Crystal  Space group  Case  Theory  Result  measured
Bi2Sb2Te3  R-3m  -  r2SCAN+rVV10  cell volume per atom 33.4 Å^3/atom  -
Pb2GeTa4O13  P1, triclinic  -  DFT-r2SCAN  cell volume per atom 14.8 Å^3/atom  -
HfZr5N5  C2/m, monoclinic  -  isotropic Eliashberg theory in r2SCAN  isotropic Eliashberg T_c 4.6 K  -
LuAlO3  P63cm  temperature: 300  Boltzmann equation in PET-MAD, on a structure that the potential relaxed and DFT didn't  κ_C/(κ_P + κ_C) at 300 K (phonon BTE, ML potential) 5.37 %; relative weight of the four-phonon channel in the scattering of phonons that carry heat, from MLIP-based Boltzmann transport at 300 K 4.4 %; thermal-conductivity-weighted median phonon mean free path at 300 K from the BTE with a machine-learning interatomic potential 62.1 nm; 300 K lattice thermal conductivity (LTC) along a from the Peierls–Boltzmann equation using a machine-learned potential 12.13 W/m·K; lattice thermal conductivity κ_b at 300 K from BTE calculations with an ML potential 12.13 W/m·K; c-axis lattice thermal conductivity at 300 K from the Boltzmann transport equation with a machine-learned potential 15.56 W/m·K  LuAlO3 (perovskite, Pnma): thermal conductivity = 11 W/(m K) (298 K, undoped, average of literature values), thermal conductivity = 11 W/(m K) (single crystal, undoped, approximate literature average)
KLaCu2B2S6  P1, triclinic  -  DFT-HSE06  net magnetic moment μ 0.00 Bohr magnetons per atom  -
Li4Ba3As4  Immm, orthorhombic  -  DFT-HSE06  calculated smallest direct band-gap energy E_g,dir 0.67 eV  -
Nd2BiO (001)  P4/nmm, tetragonal  -  DFT-r2SCAN  surface energy 0.60 J m⁻²  -
Sc2ZnB6  Pmma, orthorhombic  spin-orbit: if heavy  DFT-r2SCAN  electrical resistivity due to phonon scattering at 300 K in the direction of highest conductivity (r²SCAN plus any spin-orbit coupling correction) 8.10 μΩ-cm; resistivity anisotropy ρ_max/ρ_min (r2SCAN, with any spin-orbit correction) 3.02; ρ_ph(77 K) from Ziman's formula (r2SCAN, with any SOC correction) 0.65 μΩ-cm; temperature coefficient of the phonon-limited resistivity at 300 K 0.532 % per K; τ_Drude (300 K, r2SCAN, SOC-corrected where applicable) 20.2 fs; unscreened free-carrier plasma energy (r2SCAN meta-GGA, any SOC correction included) 4.23 eV  -